Calculations on a complex of a substitutional carbon atom and an interstitial chlorine atom (C_{Si}–Cl_{i}) in Si (most stable geometry for each charge state) with DFT-HSE06 yield a hydrostatic strain-induced shift in formation energy for charge state q = +1 at ΔV/V = -1.5%, with E_F at the valence band maximum of -44 meV, a hydrostatic strain-induced shift in formation energy for charge state q = +1 at ΔV/V = +1.5%, with E_F at the valence band maximum of 39 meV, a formation energy relative to the unstrained crystal at -2% biaxial strain in the (001) plane, most stable orientation, defect charge +1, Fermi energy at the valence band edge of -15 meV, a formation energy relative to the unstrained crystal at +2% biaxial strain in the (001) plane, most stable orientation, defect charge +1, Fermi energy at the valence band edge of 192 meV, a change in defect formation energy at -1% strain under uniaxial stress along [110] for charge state +1, most favorable orientation, Fermi level at the VBM of -28 meV and a change in defect formation energy at +1% strain under uniaxial stress along [110] for charge state +1, most favorable orientation, Fermi level at the VBM of -32 meV.